Computed values

crystal; case; method; remark; energy of substitution [eV]
hexagonal HgO; Se on the Hg site (Se_Hg), 1/12 substitution; TM; doubtful: it includes the strain energy of another functional's geometry; 1.08